| compound | case | method | bond length P-Mn (at the defect) [Å] |
|---|---|---|---|
| hexagonal gallium(III) nitride | nearest-neighbor Mn_Ga–P_N pair, charge +2, C3v symmetry | PBEsol at r2SCAN's lattice | 2.122 |